At the GGA-PBEsol level, Cd₃ZnS₃Te (010) (Cm) (t_film = 4.1 Å) shows a VBM depth below vacuum of 6.0 eV.
At the SCAN+rVV10 level, Ti₂Co (100) (I4/mcm) (t_film = 11.6 Å) shows a WF of 3.1 eV.
According to HSE, Ca₄GeTe₄Se (I4) has a calculated VBM–CBM gap of 2.4 eV.
According to GGA-PBEsol, Nb₄AlSiC₂ (P6̄m2) has a stiffness matrix element C33 of 303.5 GPa, a stiffness matrix element C44 of 169.2 GPa, a Poisson's ratio νH in the Hill approximation of 0.260, a polycrystalline longitudinal sound velocity of 7.223 km/s, a transverse acoustic velocity vT in polycrystalline form of 4.114 km/s and a θD from elastic constants of 565.1 K.